Calculated properties

With HSE06@PBE, we obtain for wurtzite GaN in P63mc a calculated smallest direct gap of 3.208 eV. Experimentally, GaN (P63mc) has a band gap of 3.36 eV (hexagonal, 300 K).
Calculations on AgBiTe2 in R-3m with revTPSS yield a calculated bandgap energy of 0.00 eV. In experiments on AgBiTe2 (rocksalt (B1), Fm-3m), the band gap is 0.3 eV.